r²SCAN gives Pb2UO2(PO4)2 (space group P-1) a shear modulus μ of 23.4 GPa, a Young's modulus E of 59.8 GPa, a negative ratio of transverse to axial strain of 0.28, a ρ$_{calc}$ of 6.23 g/cm³, a bulk modulus B of 42.8 GPa and an A$_U$ of 2.3. When Pb2UO2(PO4)2 (P-1) is measured, the density is 6.29 g/cm³ (anhydrous form of parsonsite). r²SCAN predicts that Fe$_2$Pd$_8$In (space group C2/m, No. 12) has a shear modulus μ of 53.3 GPa, a Young's modulus E of 145 GPa, a negative ratio of transverse to axial strain of 0.36, a ρ$_{calc}$ of 10.9 g/cm³, a bulk modulus B of 169 GPa and an A$_U$ of 1.0. r²SCAN predicts that ScRh$_2$Ir (space group Cmmm, No. 65) has a shear modulus μ of 113 GPa, a Young's modulus E of 291 GPa, a negative ratio of transverse to axial strain of 0.29, a ρ$_{calc}$ of 12.4 g/cm³, a bulk modulus B of 228 GPa and an A$_U$ of 0.65. r2SCAN+rVV10 gives barium hexafluoroantimonate (space group P-1, No. 2) a shear modulus μ of 17.3 GPa, a Young's modulus E of 42.9 GPa, a negative ratio of transverse to axial strain of 0.24, a ρ$_{calc}$ of 4.86 g/cm³, a bulk modulus B of 27.5 GPa and an A$_U$ of 0.81. r2SCAN+rVV10 gives TiMoTe$_3$F (space group P3m1, No. 156) a shear modulus μ of 26.9 GPa, a Young's modulus E of 66.4 GPa, a negative ratio of transverse to axial strain of 0.23, a ρ$_{calc}$ of 6.72 g/cm³, a bulk modulus B of 34.8 GPa and an A$_U$ of 2.1. r²SCAN gives strontium hexafluoroarsenate (space group I-42d, No. 122) a shear modulus μ of 1.8 GPa, a Young's modulus E of 4.9 GPa, a negative ratio of transverse to axial strain of 0.38, a ρ$_{calc}$ of 2.98 g/cm³, a bulk modulus B of 6.7 GPa and an A$_U$ of 3.2. r²SCAN predicts that SrZn$_4$ (space group Cmcm, No. 63) has a shear modulus μ of 24.4 GPa, a Young's modulus E of 63.8 GPa, a negative ratio of transverse to axial strain of 0.31, a ρ$_{calc}$ of 5.79 g/cm³, a bulk modulus B of 55.5 GPa and an A$_U$ of 0.95. r²SCAN gives PrZnSbO (space group P4/nmm) a shear modulus μ of 27.6 GPa, a Young's modulus E of 73.1 GPa, a negative ratio of transverse to axial strain of 0.32, a ρ$_{calc}$ of 6.75 g/cm³, a bulk modulus B of 66.6 GPa and an A$_U$ of 1.8. r²SCAN gives Y3RuAg (space group C2/m) a shear modulus μ of 19.3 GPa, a Young's modulus E of 52.8 GPa, a negative ratio of transverse to axial strain of 0.37, a ρ$_{calc}$ of 6.43 g/cm³, a bulk modulus B of 65.2 GPa and an A$_U$ of 2.2. r²SCAN gives ScHfNi2Ga4 (space group Amm2) a shear modulus μ of 81.4 GPa, a Young's modulus E of 204 GPa, a negative ratio of transverse to axial strain of 0.25, a ρ$_{calc}$ of 8.53 g/cm³, a bulk modulus B of 136 GPa and an A$_U$ of 0.55. r²SCAN predicts that Zr$_2$In$_9$ (space group P-3m1, No. 164) has a shear modulus μ of 26.3 GPa, a Young's modulus E of 69.2 GPa, a negative ratio of transverse to axial strain of 0.32, a ρ$_{calc}$ of 7.62 g/cm³, a bulk modulus B of 60.6 GPa and an A$_U$ of 0.24. r²SCAN predicts that HfRhIrPt (space group Pmmm, No. 47) has a shear modulus μ of 153 GPa, a Young's modulus E of 385 GPa, a negative ratio of transverse to axial strain of 0.26, a ρ$_{calc}$ of 18 g/cm³, a bulk modulus B of 266 GPa and an A$_U$ of 0.30.